{"compound": "CaMnBi2 (100) surface", "space_group": "P4/nmm", "system": "6.8 Å slab", "method": "DFT (PBE)", "remark": "not the ground state", "⟨dNN⟩ [Å]": 2.983, "geometric slab thickness excluding atomic radii [Å]": 4.868, "closest atom–atom distance [Å]": 2.665}
{"compound": "Mg2CdZn2O5", "space_group": "R3m", "method": "r2SCAN meta-GGA", "a [Å]": 3.277, "c lattice constant [Å]": 40.81}